B2AsP (001) in I-42d, #122 (outermost layer half a plane of B, subsurface AsP) was studied in r²SCAN, where its calculated band gap at the surface equals 0.63 eV.

PdP2 (110) in C2/c, #15 (outermost layer half a plane of Pd, subsurface P) was studied in r²SCAN, where its calculated band gap at the surface equals 0.38 eV.

BaMgH4 (100) in Cmcm, #63 (outermost layer BaMgH4, subsurface BaMgH4) was studied in r²SCAN, where its calculated band gap at the surface equals 2.55 eV.

NaY(BH4)4 (110) in C2221, #20 (outermost layer Na, subsurface 3 H) was studied in r²SCAN, where its calculated band gap at the surface equals 6.40 eV.

Within r2SCAN+rVV10, InTeS (010) in P21/c, #14 (outermost layer half a plane of S, subsurface InTe) is found to have a calculated band gap at the surface of 0.11 eV.

Cs2Te2 (010) in Pbam, #55 (outermost layer Cs, subsurface Te) was studied in r2SCAN+rVV10, where its calculated band gap at the surface equals 1.31 eV.

The (0001) surface of BiSiTe3 in P-31m (ending in 3 Te over Si) was studied in r2SCAN+rVV10, where its calculated band gap at the surface equals 0.95 eV.

Within r²SCAN, LiSrBS3 (001) in Pnma, #62 (outermost layer 3 S, subsurface SrB) is found to have a calculated band gap at the surface of 2.26 eV.

Within r2SCAN+U, CuNi9O10 (10-3) in P-1, #2 (outermost layer CuNi9O10, subsurface CuNi9O10) is found to have a calculated band gap at the surface of 0.31 eV.

Within r2SCAN+rVV10, In2SnTe (101) in I-42d, #122 (outermost layer half a plane of In, subsurface Te) is found to have a calculated band gap at the surface of 0.01 eV.

Na2MnP2O7 (100) in P-1, #2 (outermost layer O, subsurface MnO) was studied in r2SCAN+U, where its calculated band gap at the surface equals 3.53 eV.

Within r2SCAN+rVV10, Y5GaS9 (11-1) in P-1, #2 (outermost layer Y5S9, subsurface 2 Ga) is found to have a calculated band gap at the surface of 1.82 eV.

BiAlO4 (331) in Cmmm, #65 (outermost layer O, subsurface BiAlO2) was studied in r²SCAN, where its calculated band gap at the surface equals 0.00 eV.

Within r2SCAN+U, MgAlCrO4 (001) in Imma, #74 (outermost layer half a plane of Al2O4, subsurface Mg) is found to have a calculated band gap at the surface of 2.37 eV.

Be2Sn2AsP3 (100) in C2, #5 (outermost layer half a plane of P, subsurface BeSn) was studied in r²SCAN, where its calculated band gap at the surface equals 0.66 eV.

ZnSiO3 (100) in Ibam, #72 (outermost layer O, subsurface Si and 2 O) was studied in r²SCAN, where its calculated band gap at the surface equals 3.84 eV.

antifluorite Mg2Ge (111) in Fm-3m, #225 (outermost layer Mg, subsurface Ge) was studied in r²SCAN, where its calculated band gap at the surface equals 0.44 eV.

Within r2SCAN+rVV10, Ba3As4 (100) in Fdd2, #43 (outermost layer As, subsurface As and 3 Ba) is found to have a calculated band gap at the surface of 0.37 eV.

The (001) surface of YCrO4 in I41/a (ending in 2 O over YCr) was studied in r2SCAN+U, where its calculated band gap at the surface equals 0.22 eV.

Sr2ZnMoO6 (100) in I4/m, #87 (outermost layer O, subsurface O) was studied in r²SCAN, where its calculated band gap at the surface equals 2.04 eV.

Within r²SCAN, CuTaS3 (102) in Pnma, #62 (outermost layer Cu, subsurface S, S, S, Ta, Ta, S and Cu) is found to have a calculated band gap at the surface of 0.14 eV.

GeSbTe3 (0001) in R-3, #148 (outermost layer 3 Te, subsurface Ge) was studied in r2SCAN+rVV10, where its calculated band gap at the surface equals 0.35 eV.

Within r2SCAN+rVV10, CuC2N3 (110) in Cmcm, #63 (outermost layer N, subsurface 2 C) is found to have a calculated band gap at the surface of 2.29 eV.

SrRhF6 (1-10) in P-1, #2 (outermost layer F, subsurface F and F) was studied in r²SCAN, where its calculated band gap at the surface equals 0.18 eV.